First-principles data

formula  symmetry  case  theory  density of states within about 0.4 eV of the Fermi level [states/eV per atom]
hcp Y  P63/mmc  neutral Y vacancy, 36-atom cell  LDA  1.737
intermetallic Li6CuAl  P-6m2  silver on the lithium site (site 1 of 2), x_Ag = 16.7%  PBEsol+D3(BJ)  0.324